First-principles data

SnZr$_{2}$ (space group I4/mmm, no. 139) / OFR2 / formation energy from the elements: -0.52 eV per atom
BaSiS$_{3}$ (space group C2/m, no. 12), fixed BaSiSe$_{3}$ cell / r2SCAN / m$_{e}$*: 0.75 m_e
CrRaS$_{2}$ (space group P4/nmm, no. 129), +3% (001) biaxial strain / LDA / density of states N(E) averaged over approximately E$_{F}$ ± 0.2 eV: 0.189 states/eV per atom / spin polarization near the Fermi level: 68.98 % / largest atomic spin magnetic moment: 3.184 Bohr magnetons / MCA energy (positive for easy-axis anisotropy): 0.128 meV/atom / magnetocrystalline anisotropy energy density (positive for an easy axis): 0.840 MJ/m³ / orbital moment of the most magnetic element: -0.021 Bohr magnetons
Al$_{2}$CuAgSe$_{4}$ (space group Amm2, no. 38) / PBEsol (remark: doubtful: it relaxed to a cell whose proportions differ from the given one's by over 8%) / relative energy vs. I-42m ordering: 9.607 meV/atom
ordered Ge$_{0.25}$Si$_{0.75}$ (space group P-4m2, no. 115), fixed SnSi$_{3}$ cell / PBEsol / calculated lowest direct band-gap energy E$_{dir}$: 0.709 eV
ordered Cs$_{0.5}$K$_{0.25}$Rb$_{0.25}$Mg$_{0.5}$Cd$_{0.5}$Sb (space group Fmm2, no. 42), uniaxial strain ∥ [100]: +2.4%, transverse dimensions constant / TASK / directional harmonic mean hole mass ⟨1/m$_{h}$*⟩⁻¹: 0.465 m_e
VNi4S4 (space group I-42m) / PBEsol / elastic stiffness c33: 174.6 GPa / elastic stiffness c44: 45.76 GPa / Poisson's ratio from the Hill-averaged bulk and shear moduli: 0.354 / polycrystalline longitudinal elastic wave velocity v$_{l}$: 6.021 km s⁻¹ / transverse elastic wave velocity in the polycrystal: 2.860 km s⁻¹ / Debye temperature from elastic constants: 390.9 K
ordered FeCu$_{2}$In$_{0.5}$Ga$_{0.5}$ (space group P4/mmm, no. 123) / r2SCAN / net magnetization: 0.71 Bohr magnetons per atom